Simulation summary

With a mean-field microkinetic model on r2SCAN+rVV10//rev-vdW-DF2 (worse than guessing on published processes), we obtain for thermal ALD of Ni on Ni(111) from Ni(EtCp)2, then HI, then H2 (doses: 10 Pa for 2 s then 100 Pa for 10 s then 100 Pa for 10 s, with 5 s purges) (remark: this model missed its lab check; the model has no sink for the precursor's carbon, so any that stays limits growth; etching, with solid C favoured; that may be false, as this functional puts deposition too far uphill) a net Ni growth per cycle (400 °C) of -2.5 atoms/nm².
With HSE06 hybrid DFT, we obtain for a Mg-on-B substitution next to a C-on-N substitution (Mg_{B}–C_{N}) in h-BN (P63/mmc) (at the measured lattice, charge 0, C1 symmetry, atom: the defect's C, with 2 B and 1 Mg as neighbours) a single-atom (Einstein) wavenumber (stiffest axis, with all other atoms held) of 1117 cm-1.
Calculations on subsurface interstitial P under the Ir(100) surface (1.7 P atoms/nm², most stable site up to 2.15 Å deep) with rev-vdW-DF2 (remark: the real surface reconstructs, unlike this one; a host atom moved far off its site) yield a height of P above the clean surface's top atoms of 0.12 Å, a distance from P to the nearest Ir of 2.23 Å and a Bader charge of P of 0.37 e.
Calculations on a Ga vacancy near the interface of SiO2 on polar Al0.25Ga0.75N (1.2 Å into the Al0.25Ga0.75N from interface 2, the N face, (000-1), of Al0.25Ga0.75N against SiO2, at a site bonded to 4 N) with HSE06 hybrid DFT (remark: one site in one model; the defect moves or rebonds away from this site; not converged with the cell's size; an unsure charge correction; this method missed its lab check) yield an effective correlation energy U (charge -2) of 0.39 eV.
With ωB97M-V//ωB97X-D3(BJ), we obtain for gaseous MoCl5(OSiMe3) (name: pentachloro(trimethylsiloxo)molybdenum) (remark: not checked against measurements) a vertical ionization energy of 10.30 eV.
With ωB97M-V//ωB97X-D3(BJ), we obtain for the ligand-exchange pathway from VOCl3 + SiH2I2 to VOCl2I + SiH2ClI in the gas phase a Eckart tunneling factor at the highest transition state (100 °C) of 1, a Eckart tunneling factor at the highest transition state (200 °C) of 1, a Eckart tunneling factor at the highest transition state (300 °C) of 1 and a Eckart tunneling factor at the highest transition state (400 °C) of 1.
With optB88-vdW//rev-vdW-DF2, we obtain for HBr adsorbed on Sc/Si-terminated ScSi(010) (axes c < a < b) (remark: the same calculation in rev-vdW-DF2 missed its lab check; some starts fell apart, so it may be short-lived) an adsorption energy (negative if bound) of -0.51 eV.
With DFT (PBEsol), we obtain for Bi_1 on monolayer WS2 (unreacted with the surface) (remark: the same calculation in r2SCAN+rVV10 missed its lab check) a binding energy against the free atom (positive if bound) of 0.23 eV.
Calculations on an ordered monolayer of the phosphonic acid C6H7O3P (R-PO(OH)2 → RPO3H* + H*, R = phenyl, H* on a surface anion) on bare (10-10) surface of GaN (2.43 molecules per nm², 2 per cell) with r2SCAN+rVV10 on rev-vdW-DF2 geometries (remark: not checked against measurements; protons moved, so the layer isn't quite the equation's product) yield a reaction energy per molecule (from the uncoated surface and the gas, negative if favourable) of -5.70 eV.
Calculations on Te-doped 2H-WS2 (P63/mmc) with 2.08% of S sites substituted (7.7×10²⁰ cm⁻³) (bulk layered crystal, periodic array of neutral dopants, at the undoped r2SCAN+rVV10 lattice, no spin-orbit coupling) with r2SCAN on r2SCAN+rVV10 geometries (remark: not checked against measurements) yield a dopant scattering potential for electrons (rms matrix element times cell volume, between states 0.66 Å⁻¹ apart and 0.00 eV from the band edge) of 21 eV Å³.
Calculations on the band of the Ge-B stretch of BH2 bonded to Ge and Si (mixed with the Si-B stretch of BH2 bonded to Ge and Si; one mode per cell) at the reacting site after the step B2H6(g) → BH3* + BH3(g) (at the two atoms of one dimer (bare Si and bare Ge)) on otherwise hydrogen-saturated 2×1 silicon (001) surface (2.4 nm² cell) with r2SCAN+rVV10 (remark: not checked against measurements; the product may have lower forms) yield an infrared intensity (per cell, field normal to the surface) of 0.3 km/mol.
With RPBE//rev-vdW-DF2, we obtain for the step SiH3Cl* → SiH3* + Cl* on Cl-precovered CoSi(100) (Co/Si termination, 8.5 Cl nm⁻²) (1.17 nm² cell) (remark: the saddle has no imaginary mode on a rigid slab; the layer rearranges into a higher form than its reference, and a lower one may exist; it binds differently on the clean surface) an energy of the transition state less that on the clean surface, both relative to the gas of 5.18 eV.
Calculations on an extra Sb atom in amorphous W50Si20N30 (relaxed from the largest voids, mean over sites) with r2SCAN meta-GGA (remark: this method missed its lab check; a learned potential made the glass; a lower path may be missing; an estimate, as the glass settled further at some sites; other atoms move most in some hops; single hops understate the barrier to diffusion) yield a solution energy at the easiest hop's saddle (against bulk Sb) of 3.02 eV.
Calculations on phosphorus substituting for silicon with added hydrogen close to the interface of SiO2 with the (0001) and (000-1) faces of 4H-SiC (3.2 Å into the 4H-SiC from interface 1, the Si face, (0001), of 4H-SiC against SiO2) with HSE06 hybrid DFT (remark: one site in one model; shallow levels aren't counted; the passivant doesn't stay bonded at the defect) yield a stable charge with the Fermi level at the VBM of 4H-SiC of 2 e and a stable charge with the Fermi level at the CBM of 4H-SiC of 0.00 e.
Calculations on MoO2Cl2* dissociation to MoOCl2* + O* on the (112) face of Si-terminated tetragonal MoSi2 carrying 6.5 CH3 per nm² (1.24 nm² cell) with harmonic transition-state theory on RPBE//rev-vdW-DF2 (remark: the surface itself rearranges; the layer rearranges into a higher form than its reference, and a lower one may exist; it may split as it lands; the layer has a lower arrangement that the search missed; may include a further rebuilding of the surface; may be too fast, as any rise to the separated fragments isn't counted) yield a log10 of the forward rate constant in s⁻¹ (200 °C) of 7.1, a log10 of the forward rate constant in s⁻¹ (300 °C) of 8.1 and a log10 of the forward rate constant in s⁻¹ (400 °C) of 8.8.
Calculations on a surface Si atom (bonded to 4 O, and to O of the adsorbate; 1.3 Å below the adsorbate-free surface's top heavy atom) beside intact adsorbed Hf(OMe)4 on amorphous SiO2 with 4.1 F atoms/nm² (coverage 0.69 per nm²) with r2SCAN ΔSCF on r2SCAN+rVV10 geometries (remark: its lab check passed, but had no case like this; one small patch, and a learned potential made the glass; the surface is metastable, as it has a lower form; at best metastable, as a reacted form is lower) yield a core-level Si 2p3/2 binding energy (from the vacuum level of the adsorbate-free surface, calibrated to one measured line) of 109.52 eV, a core-level Si 2p3/2 binding-energy shift (relative to the substrate's own line) of 0.01 eV, an initial-state part of the Si 2p3/2 shift (relative to the substrate's own line) of 0.25 eV and a final-state (screening) part of the Si 2p3/2 shift (relative to the substrate's own line) of -0.24 eV.
With r2SCAN+rVV10, we obtain for the short-circuited Al(111)/Pca2_1-Hf0.5Zr0.5O2(001)/Al(111) heterostructure (8 cation planes thick, ordered alloy, fcc Al strained to fit the film, abrupt single-domain model, polarization counted from cubic fluorite) (remark: not checked against measurements; the electrode is strained by up to 6.9%) an out-of-plane electric field in the film (negative if it opposes the polarization) of 1.1 MV/cm.
Calculations on the band of the Al-C stretch of CH3 bonded to Al and Hf (mixed with the Al-O stretch of OH bonded to Al and Hf; one mode per cell) at the reacting site after the step O-H* + AlMe3 → O-AlMe2* + CH4 on hydroxylated monoclinic HfO2(-111), with 2.3 terminal OH and 2.3 bridging OH per nm² (1.3 nm² cell) with rev-vdW-DF2 (remark: such values missed their lab check in r2SCAN+rVV10; the product may have lower forms) yield a harmonic wavenumber of 515 cm-1.
Calculations on a Li-on-Mo substitution (Li_{Mo}) in Mo3Si (Pm-3n) with r2SCAN meta-GGA (remark: not checked against measurements) yield a solution energy (against bulk Li and bulk Mo) of 1.21 eV.
With r2SCAN+rVV10 on rescaled r2SCAN geometries, we obtain for carbon trapped by the niobium vacancy in Nb2N (P-31m) (C next to 5 Nb and 2 N) (remark: not checked against measurements; the lowest interstitial has a host atom off its site, which may take a high barrier to reach; in the undisturbed crystal it would dissolve less, bind to vacancies more strongly and perhaps move faster; a site further from the vacancy may bind it more) a binding energy of interstitial C to the vacancy (positive if they attract, without zero-point energy) of -0.08 eV and a binding energy of interstitial C to the vacancy (positive if they attract, with zero-point energy from r2SCAN) of -0.07 eV.
Calculations on the protolytic elimination of CH4 from SiHI(CH3)2 + HI to form SiHI2CH3 in the gas phase with transition-state theory with Eckart tunneling on PW6B95-D3(BJ)//ωB97X-D3(BJ) (remark: the same calculation in ωB97M-V missed its lab check on rates) yield a log10 of the rate constant in cm³ molecule⁻¹ s⁻¹ (100 °C, high-pressure limit) of -34.3, a log10 of the rate constant in cm³ molecule⁻¹ s⁻¹ (200 °C, high-pressure limit) of -29.9, a log10 of the rate constant in cm³ molecule⁻¹ s⁻¹ (300 °C, high-pressure limit) of -27.0 and a log10 of the rate constant in cm³ molecule⁻¹ s⁻¹ (400 °C, high-pressure limit) of -25.0.
Calculations on C on O's site next to Cl on O's site in alpha-Al2O3 (R-3c) (in its lowest form at each charge) with DD-r2SCAN (remark: not checked against measurements) yield a lowest principal value of the elastic dipole (positive if it expands the crystal) (charge +1, Fermi level at the valence band top) of 15.3 eV, a middle principal value of the elastic dipole (positive if it expands the crystal) (charge +1, Fermi level at the valence band top) of 26.4 eV and a highest principal value of the elastic dipole (positive if it expands the crystal) (charge +1, Fermi level at the valence band top) of 41.0 eV.
With rev-vdW-DF2, we obtain for an ordered monolayer of the alkene C12H7F17 (Ge-H* + R-CH=CH2 → Ge-CH2CH2R*, R = 1H,1H,2H,2H-perfluorodecyl) on (111) face of Ge with one Ge–H bond per top-layer atom (2.89 molecules per nm², 2 per cell) (remark: this kind of calculation missed its lab check; such tilts were far too large) a mean tilt of the tails from the surface normal of 43 degrees.
With LAK on r2SCAN geometries, we obtain for an O atom (bonded to 3 In; 2.70 Å from the defect) at an O vacancy holding two H (charge 0; as two H on metals; the missing O was bonded to 3 In; nearest metals In at 1.8 Å, In at 2.2 Å, In at 2.3 Å, In at 3.1 Å and In at 3.3 Å) in amorphous indium zinc oxide with an atomic In:Zn ratio of 5:1 (remark: such values missed their lab check; a learned potential made the glass; includes a lasting rearrangement of the glass) a quadrupole coupling C_Q of ¹⁷O of 4.45 MHz.
Calculations on an In atom (neighbours O at 2.08, 2.15, 2.16, 2.23 and 2.30 Å; H at 1.97 Å; nearest metal Ga at 3.06 Å; 1.97 Å from the defect) at an O vacancy holding one H (charge +1; as H on metal; the missing O was bonded to 3 In; nearest metals In at 2.0 Å, In at 2.1 Å, In at 2.3 Å, Zn at 2.8 Å and Ga at 3.3 Å) in a-InGaZnO (In:Ga:Zn = 3:1:1) with LAK ΔSCF on r2SCAN geometries (remark: not checked against measurements; a learned potential made the glass; includes a lasting rearrangement of the glass; without the cell's charged background, about 0.2 eV higher per unit of positive charge) yield a core-level In 3d binding-energy shift (relative to its element's mean in the defect-free film) of -0.04 eV.
Calculations on gaseous Sn(NHMe)(NEtMe) (name: (ethylmethylamido)(methylamido)tin) with binary-encounter-Bethe (BEB) theory on G0W0 levels//ωB97X-D3(BJ) (remark: not checked against measurements) yield a total electron-impact ionization cross section at 8 eV of 0.0164 Å², a total electron-impact ionization cross section at 10 eV of 0.834 Å², a total electron-impact ionization cross section at 12 eV of 2.04 Å², a total electron-impact ionization cross section at 15 eV of 4.44 Å², a total electron-impact ionization cross section at 20 eV of 9.40 Å² and a total electron-impact ionization cross section at 30 eV of 16.2 Å².
With ωB97X-D3(BJ), we obtain for the protolytic elimination of HF from MoClF5 + HCl to form MoCl2F4 in the gas phase an activation entropy at 298 K and 1 bar (from separated reactants, singlet path) of -146.5 J/(mol K) and a zero-point contribution to the activation enthalpy (from separated reactants, singlet path) of 2.5 kJ/mol.
Calculations on a Hf atom (bonded to 6 O at 1.99 to 2.15 Å; 3.7 Å from the defect's centre; 3.3 Å into the amorphous Hf0.5Zr0.5O2 from the interface) at interstitial H (charge +1; 4.6 Å into the amorphous Hf0.5Zr0.5O2 from the interface) in a stack of amorphous SiO2 with an amorphous Hf0.5Zr0.5O2 overlayer with HSE06 hybrid DFT (remark: one small model of the interface) yield an intrinsic-atomic-orbital (IAO) charge of Hf (ground state) of 1.52 e.
Calculations on an O vacancy next to a Ge-on-Y substitution (V_{O}–Ge_{Y}) in cubic Y2O3 (charge -2, spin 1/2, on the Y site with 6 O at a mean 2.28 Å, about C1 symmetry, nucleus: O with 1 Ge at 1.93 Å and 3 Y at 2.23 to 2.34 Å, 1.93 Å from the atom with the most spin) with PBEsol on HSE06 geometries yield an isotropic ¹⁷O hyperfine coupling a of -4.83 MHz, an axial ¹⁷O hyperfine coupling b (A∥ = a + 2b) of -8.15 MHz, a quadrupole coupling eQVzz/h of ¹⁷O of -4.63 MHz and a net spin on the atom (in its Voronoi cell) of 0.058 electrons.
With rev-vdW-DF2, we obtain for solid Mn(C7H11)(PMe3)(CO)2 (C7H11 has SMILES C=C(C)[CH-]C(=C)C) (molecular crystal, space group Pnma, 4 formula units per primitive cell) a mean Mn-C bond length of 2.048 Å, a mean Mn-P bond length of 2.221 Å, a shortest intermolecular O-H contact of 2.56 Å, a shortest intermolecular C-H contact of 2.86 Å and a shortest intermolecular H-H contact of 2.35 Å.
With r2SCAN meta-GGA, we obtain for N on O's site next to a vacancy of La in hexagonal La2O3 (P-3m1) (charge +1, at a 4-fold site of O, C1 symmetry, local vibrational mode: the highest of 3) a share of the mode's kinetic energy (on the defect's N) of 0.56, a share of the mode's kinetic energy (on an O 1.36 Å from the defect's N) of 0.26, a share of the mode's kinetic energy (on an O 1.38 Å from the defect's N) of 0.18 and an angle of the motion from the c axis (for the defect's N) of 61 degrees.
Calculations on interstitial F next to an O-on-F substitution (F_{i}–O_{F}) in CaF2 (Fm-3m) (charge 0, atom: Ca with 7 F at 2.29 to 2.34 Å and 1 O at 2.67 Å, 2.7 Å from the defect) with HSE06 ΔSCF on r2SCAN geometries (remark: such values missed their lab check, which had only other elements; the ground state's spin is unsure) yield a core-level Ca 2p binding-energy shift (relative to the perfect crystal) of 0.24 eV.